[ωB97M-V/SMD//B3LYP-D4 with 12 explicit outer waters] aqueous conversion of [Zr(OH)4(H2O)2] and C9H7NO into [Zr(C9H6NO)(OH)3(H2O)] with elimination of 2 H2O, ligand, in any protonation state: 8-hydroxyquinolinate (remark: not checked against measurements, and ωB97M-V/SMD's mean absolute error on binding constants is 2.5 log units): log10 of the equilibrium constant at 25 °C = 9.5, standard Gibbs energy of reaction at 25 °C = -54.3 kJ/mol